{"compound": "bulk body-centred tetragonal (P42/mnm) GaN", "method": "r²SCAN on r²SCAN+rVV10 geometries", "remark": "not checked against measurements", "excess energy over wurtzite bulk (P63mc) [meV per cation]": 112.8}